{"compound": "K16Hg5Te8", "space_group": "P4/mmm", "method": "HSE06", "calculated smallest direct gap [eV]": 1.50}